DFT results

perovskite BaTiO3 with 1 Al for Ti and 1 interstitial H in 8 formula units, lowest arrangement found, stress-free, space group P1, pseudocubic axes a ≤ b ≤ c; r²SCAN+rVV10 (remark: not checked against measurements; includes local shifts around the defects); mean Ti polar displacement along the a axis: 0.004 Å; mean polar displacement Δ_Ti along b: 0.106 Å; mean Ti polar displacement along the c axis: 0.139 Å
perovskite SrTiO3 with 1 Ba for Sr and 1 Hf for Ti in 8 formula units, one quasi-random cell, stress-free, space group R3, pseudocubic axes a ≤ b ≤ c; DFT (PBEsol) (remark: not checked against measurements; omits the quantum motion that keeps real SrTiO3 non-polar; includes local shifts around the defects); mean Ti polar displacement along the a axis: 0.075 Å; mean polar displacement Δ_Ti along b: 0.075 Å; mean Ti polar displacement along the c axis: 0.075 Å